Calculated properties

Measurements on TlO3Cl (R3m) find a = 6.061, c = 8.149 Å (KBrO3 type) and a density of 5.5 g/cm³ (trigonal). r2SCAN gives TlO3Cl (R3m) a unit-cell edge length a of 6.049 Å, a mass density of 5.587 g cm⁻³, an average nearest-neighbor distance of 1.795 Å and a mean Cl–neighbor distance (3 nearest neighbors) of 1.498 Å.
r2SCAN+rVV10 gives a neutral niobium-on-tungsten antisite defect in Ta2NbWC2 (P3m1) (24-atom cell) a DOS within ~0.4 eV of EF of 0.321 states/eV per atom.
HSE06 gives a substitutional platinum impurity at the palladium site (next to 4 Pd and 8 V) in V2Pd3 (I4/mmm) (1 in 15) a DOS within ~0.4 eV of EF of 0.662 states/eV per atom.
r2SCAN gives the (110) surface of ScZr4Ru5 (P4/mmm) (9.1 Å film) a surface energy σ of 2.37 J/m^2.
HSE06 gives the (10-10) surface of Nb2Ru (P-3m1) (3.9 Å film) a calculated energy band gap of 0.00 eV.
BLYP gives the (101) surface of Sr2CaAu2 (P4/mbm) (11.8 Å film) an electron work function of 1.44 eV.
r2SCAN+SOC gives a substitutional phosphorus impurity at the tellurium site in Cu2NiZnTe4 (I-42m) (1 in 16) a DOS within ~0.4 eV of EF of 0.679 states/eV per atom.
mBEEF predicts that HfZrZn4 (F-43m) has a DOS within ~0.4 eV of EF of 0.953 states/eV per atom.
DD-r2SCANH gives a neutral fluorine vacancy defect in Na2TiF6 (P-31m) (27-atom cell) a calculated largest energy gap near the Fermi level of 4.980 eV, a calculated electronic gap between occupied and empty levels of 4.787 eV, a net spin magnetic moment per cell of 1 μB and a largest local magnetic moment (spin contribution) of 0.752 μB.
PBEsol predicts that Ca2Pd2Cu (Fdd2) has a K0 of 66 GPa.
LDA predicts that the (111) surface of antifluorite Mg2C (18.8 Å film) has a surface energy σ of 0.94 J/m^2.
r2SCAN gives a neutral silver vacancy defect in KAgCl3 (C2/c) (30-atom cell, from the pure elements) (remark: doubtful) a defect formation energy of 2.54 eV.
HSE06 predicts that the (11-20) surface of ScVB4 (P6/mmm) (9.1 Å film) has a calculated energy band gap of 0.00 eV.
HSE03 predicts that MgLuScB6 (P-6m2) has a DOS within ~0.4 eV of EF of 0.177 states/eV per atom and an alloy formation enthalpy from the P6/mmm parent compounds MgSc2B6 and MgLu2B6 of 4.794 meV per atom.
PET-OMat-S (machine-learned potential) predicts that MgBeGe2P4 (I-4) has a K0 of 71 GPa.
r2SCAN gives a substitutional lutetium impurity at the vanadium site in AlB2-type VB2 (1 in 8) a substitution energy E_sub of 0.76 eV.
rev-vdW-DF2 gives a thin (110)-oriented layer of Mg2AuAg (about 9 Å thick, with Cd for the outermost Ag) (remark: doubtful: the k-mesh, or the interpolation on it, may be too coarse) an electron work function of 4.28 eV.
PBEsol gives Ni3AuC (R-3m) a unit-cell edge length a of 5.361 Å, a lattice constant c of 6.564 Å, a mass density of 11.74 g cm⁻³, an average nearest-neighbor distance of 2.052 Å and a mean Au–neighbor distance (12 nearest neighbors) of 2.680 Å.
WC predicts that Sc4SnGeO4 (Cmmm) (remark: doubtful: it includes the strain energy of another functional's geometry) has an alloy formation enthalpy from the I4/mmm parent compounds Sc2SnO2 and Sc2GeO2 of 2.290 meV per atom.
LDA predicts that the (001) surface of tetragonal YC2 (I4/mmm) (9.2 Å film) (remark: doubtful: it includes the strain energy of another functional's geometry) has a surface energy σ of 1.36 J/m^2.
rVV10 gives a substitutional phosphorus impurity at the sulfur site (site 2 of 2) in Zr3S2Se4 (P3m1) (25% P) (remark: doubtful) a net spin magnetic moment per cell of 0.082 μB and a largest local magnetic moment (spin contribution) of 0.029 μB.
PBEsol gives the (010) surface of Ru3Co2Cu (Amm2) (3.9 Å film) an average nearest-neighbor distance of 2.395 Å, a separation of the film's two opposite outermost atomic planes of 2.612 Å and a shortest interatomic contact of 2.181 Å.
In experiments on undoped ZnMoO4 (wolframite, P2/c), the band gap is 3.22 eV. HSE06 predicts that a substitutional tungsten impurity at the zinc site in monoclinic ZnMoO4 (1 in 4) has a calculated largest energy gap near the Fermi level of 1.096 eV and a calculated electronic gap between occupied and empty levels of 0.944 eV.
PBEsol predicts that MgAu2Sn (Fm-3m) has a calculated energy band gap of 0.00 eV.
r2SCAN predicts that Co substituting for Au (next to 4 Ag, 2 Au and 6 Zn) in Au5Ag2Zn5 (C2/m) (1 in 15) has a unit-cell edge length a of 12.08 Å, a cell parameter along the b axis of 3.811 Å, a lattice constant c of 9.283 Å, a mean distance between the dopant and its 12 nearest neighbours of 2.762 Å and a ΔV/V (per-atom volumes) of -1.088 %.
r2SCAN predicts that a neutral Sr vacancy in SrMg2ScAu4 (R-3m) (32-atom cell, from the pure elements) has a defect formation energy of 3.35 eV.
MACE-MPA-0 (machine-learned potential) predicts that Li substituting for Ag in Au4Ag (I4/mmm) (1 in 5) has a substitution energy E_sub of -1.00 eV.
r2SCAN predicts that a substitutional cadmium impurity at the copper site in CuAl2Se3I (Cm) (16.7% Cd) has a unit-cell edge length a of 13.19 Å, a cell parameter along the b axis of 3.972 Å, a lattice constant c of 7.029 Å, a mean distance between the dopant and its 4 nearest neighbours of 2.689 Å and a ΔV/V (per-atom volumes) of 2.106 %.
HSE12s gives the (100) surface of LuFe2Si2 (I4/mmm) (3.9 Å film) a net magnetization of 1.02 μB per atom.
TASK gives the (010) surface of YbBr2 (Pnnm) (16.9 Å film) (remark: 4f levels left out) an electron affinity (EA) of 1.17 eV.
r2SCAN+D3(BJ) gives the (010) surface of CdZn4S3Te2 (Imm2) (6.1 Å film) (remark: doubtful: it includes the strain energy of another functional's geometry) a surface energy σ of 0.55 J/m^2.
HISS predicts that a substitutional nickel impurity at the palladium site in PdAl5 (I4/mcm) (1 in 8) has a DOS within ~0.4 eV of EF of 0.206 states/eV per atom.